crystal, symmetry, method, density of states N(E) averaged over approximately E_F ± 0.2 eV [states/eV per atom]
HfAuCl₆, "P-1, #2", LDA, 0.582